Simulation summary

| formula | symmetry | system | method | remark | result |
|---|---|---|---|---|---|
| La2Co3RuGe4 | P-4m2 | neutral germanium vacancy (next to 2 Co and 2 Ru), 30 atoms per supercell | optPBE-vdW | doubtful | M_tot per cell 2.999 μB |
| Ba2YAuO6 | Fm-3m | neutral Y vacancy, 40-atom cell | r2SCAN+rVV10 | - | M_tot per cell 3 μB; largest atomic spin magnetic moment 0.358 μB |
| C40 CrSi2 | P6222 | Fe substituting for Si, 1 in 18 | rev-vdW-DF2 | - | M_tot per cell 3.998 μB; largest atomic spin magnetic moment 2.236 μB |
| BaCrS3 | P6_3/mmc | antimony on the chromium site, 1 out of 6 | OFR2 | doubtful: the result may owe much to the strain of another method's geometry | M_tot per cell 9.035 μB |
| Li12Cu3Se2Br13 | Cm | pair in the far arrangement | TM | doubtful: the moment doesn't fit the electron count, so bands are partly filled on this k-mesh | M_tot per cell 0.954 μB; largest atomic spin magnetic moment 0.409 μB |
| SrGa4O7 | C2/c | phosphorus on the oxygen site (site 1 of 4), 1 out of 14 | WC | doubtful | M_tot per cell 0.500 μB; largest atomic spin magnetic moment 0.296 μB |
| Ca3MoO6 | R-3 | phosphorus on the oxygen site (site 1 of 2), 1 out of 24 | r2SCAN | - | M_tot per cell 1 μB; largest atomic spin magnetic moment 0.501 μB |
| VAl4O7 | Cmcm | Nb substituting for V, 1 in 4 | PBEsol | - | M_tot per cell 11.97 μB; largest atomic spin magnetic moment 2.285 μB |